1. aqueous Al-N scission with the HF/H3O⁺ pair as the etchant (Al(OH)2(H2O)-NHAl(OH)2(H2O) cluster for AlN), 3 further explicit waters, etchant at 1 mol/L, its parts already together, a path on which the metal first binds the new group: DLPNO-CCSD(T)/CBS//B3LYP-D4 plus ωB97M-V/SMD solvation (remark: this method missed its lab check; the metal has fewer neighbors than in many solids, so may react far more easily than its film; the metal may hold too few waters; ωB97M-V's barriers on metals are below measured ones; forms with a further bridge, which can be much lower, were left out) ΔG‡ at 25 °C (maximum rise in G from the reactants or any prior minimum) 76.5 kJ mol⁻¹, decadic logarithm of the Eyring–Polanyi rate per bond in s⁻¹ at 25 °C with the pre-formed etchant complex at 1 mol dm⁻³ -0.6
2. aqueous cleavage of the Sn-O bond of Sn(OH)3-OZn(OH)(H2O)2 (a cluster model of an oxide of In, Ga, Zn or Sn, such as IGZO or ITO) by OH⁻, 3 further explicit waters, etchant at 1 mol/L, hydrolysis: PBE0-D3(BJ)/SMD//B3LYP-D4 (remark: this method missed its lab check; the metal has fewer neighbors than in many solids, so may react far more easily than its film; the metal may hold too few waters; ωB97M-V's barriers on metals are below measured ones; forms with a further bridge, which can be much lower, were left out) ΔG‡ at 25 °C (maximum rise in G from the reactants or any prior minimum) 50.3 kJ mol⁻¹, common logarithm of the transition-state theory (TST) rate per bond per second in 1 molar etchant at 25 °C 4.0
3. aqueous cleavage of the Si-Br bond of Si(SiH3)3-Br (a cluster model of silicon after a halogen's etch) by water (helped by F⁻), 3 further explicit waters, etchant at 1 mol/L, an alternative to the lowest path found, direct path with no adduct: ωB97M-V/SMD//B3LYP-D4 (remark: this method missed its lab check; rough, as a constrained structure stands in for a saddle) ΔG‡ at 25 °C (maximum rise in G from the reactants or any prior minimum) 29.5 kJ mol⁻¹
4. the aqueous cleavage of the Hf-O bond of Hf(OH)3-OHf(OH)3 (a cluster model of HfO2) by OH⁻, 2 further explicit waters, etchant at 1 mol/L, hydrolysis: PBE0-D3(BJ)/SMD//B3LYP-D4 (remark: this method missed its lab check; the metal has fewer neighbors than in many solids, so may react far more easily than its film; the metal may hold too few waters; ωB97M-V's barriers on metals are below measured ones; forms with a further bridge, which can be much lower, were left out) ΔG‡ at 25 °C (maximum rise in G from the reactants or any prior minimum) 50.2 kJ mol⁻¹, common logarithm of the transition-state theory (TST) rate per bond per second in 1 molar etchant at 25 °C 4.0
5. Si–O bond cleavage in Si(OSiH3)2F-OSiH3 (a cluster model of SiO2) by HF2⁻ in aqueous solution, 3 further explicit waters, etchant at 1 mol/L, an alternative to the lowest path found, associative path: DLPNO-CCSD(T)/CBS//B3LYP-D4 plus ωB97M-V/SMD solvation (remark: this method missed its lab check) ΔG‡ at 25 °C (maximum rise in G from the reactants or any prior minimum) 56.8 kJ mol⁻¹
6. aqueous oxidation of the Si-Si bond of Si(OH)3-SiH3 (a cluster model of silicon) by peracetic acid with HF, 3 further explicit waters, etchant at 1 mol/L, its parts already together, multistep oxidation: r2SCAN-D4/SMD//B3LYP-D4 (remark: this method missed its lab check) ΔG‡ at 25 °C (maximum rise in G from the reactants or any prior minimum) 56.4 kJ mol⁻¹, decadic logarithm of the Eyring–Polanyi rate per bond in s⁻¹ at 25 °C with the pre-formed etchant complex at 1 mol dm⁻³ 2.9
7. neutral Si–N hydrolysis of Si(NHSiH3)2(NH2)-NH2 (Si3N4 cluster model) in water, 3 further explicit waters, in pure water, an alternative to the lowest path found, associative path: DLPNO-CCSD(T)/CBS//B3LYP-D4 plus ωB97M-V/SMD solvation (remark: this method missed its lab check; ωB97M-V's Si-N barriers are far below those from measured etch rates) ΔG‡ at 25 °C (maximum rise in G from the reactants or any prior minimum) 92.1 kJ mol⁻¹
8. aqueous cleavage of the Si-N bond of Si(SiH3)(NH2)2-NHSiH3 (a cluster model of silicon-rich nitride) by HF, 3 further explicit waters, etchant at 1 mol/L, associative path: ωB97M-V/SMD//B3LYP-D4 (remark: this method missed its lab check; probably overstates the barrier, as another protonated group would leave first; ωB97M-V's Si-N barriers are far below those from measured etch rates) ΔG‡ at 25 °C (maximum rise in G from the reactants or any prior minimum) 72.5 kJ mol⁻¹, common logarithm of the transition-state theory (TST) rate per bond per second in 1 molar etchant at 25 °C 0.1, log10 of the bimolecular Eyring rate constant per bond (L mol⁻¹ s⁻¹, 25 °C, dilute limit) 8.3